DFT results

(11-20)-oriented ordered CrAs0.5Sb0.5 surface [P-6m2], 5.7 Å film by DFT-PBE -> E_vac − E_F 4.5 eV
In5GaSb3As3 [Cm] by SevenNet-l3i5+D3(BJ) (machine-learned potential) -> atomic volume 31 Å3/atom
ordered Mo0.5W0.5Si2 [Cmmm], neutral Mo-on-W antisite defect (Mo_W), 36-atom cell by DFT (LDA) -> density of states N(E) averaged over approximately E_F ± 0.4 eV 0.127 states/eV per atom
GeSi2 [Pm], neutral Ge monovacancy (V_Ge) (site 4 of 4), 24-atom cell, Si-rich by DFT-PBE -> ΔE_f 3.0 eV
InPS4 [I-4], neutral In-on-P antisite defect (In_P), 30-atom cell, from the pure elements by MACE-MPA-0 (machine-learned potential) -> ΔE_f 2.0 eV
GaI3O9 [P63] by r2SCAN+D3(BJ)-ATM -> average electron effective mass 0.80 m0
(10-10)-oriented wurtzite InSb surface [P63mc], 12.1 Å film by DFT-HSE06 -> IP 4.9 eV [observed: InSb (F-43m): ionisation energy 4.8 eV (photoemission threshold)]
FeB-type TiSi [Pnma] by PET-OMAD-S (machine-learned potential) -> atomic volume 15 Å3/atom
(010)-oriented BaN2 surface [C2/c], 4.4 Å film by DFT-PBE -> E_vac − E_F 1.6 eV
(010)-oriented Ta2Mo3 surface [Fmmm], 9.2 Å film by EAM (force field) -> surface formation energy 2.1 J/m²
Sb2S3 [R-3m], freestanding sheet, 3 layers by PBE+D3(BJ) -> cleavage energy 0.4 J/m²
RuCo2NiSi8 [P4/mmm], Zn incorporated on the Co sublattice (Zn_Co), 1 in 4 by revPBE -> density of states N(E) averaged over approximately E_F ± 0.4 eV 0.308 states/eV per atom
VAsBr [P3m1] by DFT (LDA) -> magnetic moment 0.2 μB per atom
SiS2 [P21/c] by PBE+D3(BJ) -> cell parameter a 6.162 Å, b 7.710 Å, cell parameter along the c axis 5.825 Å
In4Ga2P3As3 [Cm], neutral Ga-on-In antisite defect (Ga_In) (site 4 of 4), 36-atom cell, from the pure elements by PET-OMat-S (machine-learned potential) -> ΔE_f -0.3 eV
ordered Zr0.25Ti0.75N [C2/m] by DFT-PBEsol -> cell parameter a 10.07 Å, b 3.039 Å, cell parameter along the c axis 5.286 Å, calculated density 6.062 g/cc, average nearest-neighbor distance 2.096 Å, conventional unit cell angle β 99.98 degrees
Mg14SnSb [Amm2], neutral Sb-on-Mg antisite (site 5 of 7), 32-atom cell, from the pure elements by DFT (LDA) (remark: doubtful: it includes the strain energy of another functional's geometry) -> ΔE_f -0.4 eV
Cs2CdCl3F [I4mm] by PBE+D3(BJ) -> formation energy -2.1 eV/atom
TiW4 [C2/m] by DFT-PBE -> density of states N(E) averaged over approximately E_F ± 0.2 eV 0.635 states/eV per atom
(001)-oriented PbI2 surface [P42/mnm], 9.5 Å film by DFT-PBE (remark: doubtful: it includes the strain energy of another functional's geometry) -> surface formation energy 0.1 J/m²
TiSnS2Te2 [P3m1], Cl incorporated on the S sublattice (Cl_S) (next to 3 Sn), 1 in 8 by DFT (LDA) (remark: doubtful: it includes the strain energy of another functional's geometry) -> substitution energy E_sub -0.7 eV
Mg2ZnCd3O6 [Cm] by SevenNet-l3i5 (machine-learned potential) -> formation energy -1.6 eV/atom
ZrTe2O8 [P-3m1] by PBE+D3(BJ) -> frequency of the highest optical mode at Γ in the computed cell 939.7 cm-1
MnBi2Se2Te2 [R-3m], sheet, 2 layers by PW91 -> magnetic moment 0.7 μB per atom